Calculated properties

LaNiSi2 (space group Cmcm) by LDA -> crystallographic density Dx 6.15 g cm⁻³, D(EF) 0.46 per eV per atom
Ti2C (space group P-3m1) by r²SCAN -> crystallographic density Dx 4.49 g cm⁻³, formation energy with respect to competing phases 53 meV per atom, cohesive energy 6.36 eV per atom, D(EF) 0.58 per eV per atom
Fe(SCN)2 (space group C2/m) by r2SCAN+rVV10 -> crystallographic density Dx 2.49 g cm⁻³, formation energy with respect to competing phases 365 meV per atom, cohesive energy 5.05 eV per atom
KCa4Hg2GaC16 (space group P3m1) by r2SCAN+rVV10 -> crystallographic density Dx 3.93 g cm⁻³, cohesive energy 5.87 eV per atom, D(EF) 0.312 per eV per atom
BaCaAl4Si4O16 (space group P-3) by r2SCAN+rVV10 -> crystallographic density Dx 3.07 g cm⁻³, formation energy with respect to competing phases 22 meV per atom, cohesive energy 6.53 eV per atom
MgAuAl (space group F-43m) by r²SCAN -> crystallographic density Dx 6.95 g cm⁻³, cohesive energy 3.36 eV per atom, D(EF) 0.384 per eV per atom
Zn2In2Se5 (space group P-3m1), no spin by r2SCAN+rVV10 -> crystallographic density Dx 5.47 g cm⁻³, cohesive energy 3.11 eV per atom, D(EF) 0.367 per eV per atom
Sc7In2B10Sb (space group P3m1) by r²SCAN -> crystallographic density Dx 4.82 g cm⁻³, formation energy with respect to competing phases 106 meV per atom, cohesive energy 5.63 eV per atom, D(EF) 0.43 per eV per atom
VIO5 (space group P2_1) by r2SCAN+D4 -> crystallographic density Dx 4.56 g cm⁻³, formation energy with respect to competing phases 33 meV per atom
Lu2BiO2 (space group P-3m1) by r2SCAN+rVV10 -> crystallographic density Dx 10.87 g cm⁻³, formation energy with respect to competing phases 93 meV per atom
Lu2Mg3O6 (space group R3m) by r²SCAN -> crystallographic density Dx 5.95 g cm⁻³, formation energy with respect to competing phases 179 meV per atom, cohesive energy 6.00 eV per atom
Hf15Ge16 (space group Cm) by PBEsol -> crystallographic density Dx 11.27 g cm⁻³, formation energy with respect to competing phases 47 meV per atom, D(EF) 0.35 per eV per atom
Ga3BAs4 (space group I-42m) by r²SCAN -> crystallographic density Dx 5.35 g cm⁻³, formation energy with respect to competing phases 81 meV per atom, cohesive energy 3.56 eV per atom
Y4Ni2GaGe4 (space group C2/m) by r²SCAN -> crystallographic density Dx 6.50 g cm⁻³, formation energy with respect to competing phases 12 meV per atom, cohesive energy 4.86 eV per atom, D(EF) 0.32 per eV per atom
TaFeAs (space group F-43m) by r²SCAN -> crystallographic density Dx 11.43 g cm⁻³, formation energy with respect to competing phases 53 meV per atom, cohesive energy 5.53 eV per atom
SrCe2O2 (space group I4/mmm) by r²SCAN -> crystallographic density Dx 4.19 g cm⁻³, cohesive energy 5.45 eV per atom